Simulation summary

Compound, Symmetry, Case, Theory, Remark, Top optical phonon [cm⁻¹]
NbMo2C, Cmcm, -, hybrid DFT (HSE06), without LO-TO splitting, 514
matlockite-type BaFCl, -, strained +3.6% in shear between [001] and [110], r2SCAN+D4, without LO-TO splitting, 288